Computed values

When HCOOH(ads) → COOH(ads) + H(ads) on Ru(0001) with 1.3 nm⁻² of preadsorbed 1,5-cyclooctadiene (1.59 nm² cell, cod: 1,5-cyclooctadiene) is calculated with optB88-vdW//rev-vdW-DF2 (remark: the same calculation in rev-vdW-DF2 missed its lab check on clean surfaces' barriers; any barrier to entering the layer is left out), the apparent activation energy relative to the gas-phase reactant is -0.36 eV.
We ran RPBE//rev-vdW-DF2 on *HCHO → *HCO + *H on (CH3)3CN*-precovered Mo(110), 2.9 (CH3)3CN* nm⁻² (1.75 nm² surface supercell) (remark: any barrier to entering the layer is left out) and found that its apparent activation energy relative to the gas-phase reactant is -0.70 eV.